| formula | symmetry | case | method | remark | result | lab value |
|---|---|---|---|---|---|---|
| Mn2Bi2O3Se2 | #139 | +1% strain applied along the [100] axis | DFT (LDA) | not the ground state | magnetization M 0.9 Bohr magnetons per atom | - |
| CuAgYBaO5 | #99 | (001)-plane biaxial strain: +0.5% | PET-OMat-S (machine-learned potential) | - | volume 14 Å3/atom | - |
| Al2GaB2As5 | #44 | -2% strain applied along the [100] axis | MACE-MPA-0+D3(BJ) (machine-learned potential) | - | energy relative to the unstrained structure 2.345 meV atom⁻¹; uniaxial tensile stress (negative in compression) -1.967 GPa | - |
| alpha-quartz SiO2 | #154 | - | PBE0@PBE | - | theoretical E_gap 8.3 eV | band gap 9.0 eV (quartz, approximate) |
| Al7Ag | #166 | - | DFT (PBE) | - | volume 17 Å3/atom | - |
| HfSi2C2Sn | Imm2 | - | DFT (r2SCAN) | - | volume 15 Å3/atom | - |
| Ti2SrBaO6 | #25 | +2.25% strain applied along the [100] axis | DFT (PBEsol) | - | energy relative to the unstrained structure 4.477 meV atom⁻¹; uniaxial tensile stress (negative in compression) 5.237 GPa | - |
| Ti4Si3Ge | #69 | +1.2% strain applied along the [001] axis | MACE-MPA-0 (machine-learned potential) | - | energy relative to the unstrained structure 0.416 meV atom⁻¹; uniaxial tensile stress (negative in compression) 0.778 GPa | - |
| AlIn2As2Sb | #44 | (010)-plane biaxial strain: +1.2% | DFT (PBE) | - | energy relative to the unstrained structure 2.637 meV atom⁻¹; average in-plane stress (σxx + σyy)/2 (tensile > 0) 1.161 GPa | - |
| Ga2Mg4O7 | #194 | - | DFT (PBEsol) | - | electron band mass 0.29 mₑ | - |
| Ni2PtFe | #25 | -0.75% strain applied along the [100] axis | SevenNet-l3i5 (machine-learned potential) | - | energy relative to the unstrained structure 0.341 meV atom⁻¹; uniaxial tensile stress (negative in compression) -1.157 GPa | - |
| Zn4SeTe3 | I-42m | - | Stillinger-Weber (force field) | - | lowest zone-center optical phonon frequency (negative if imaginary) 89.29 cm^-1 | - |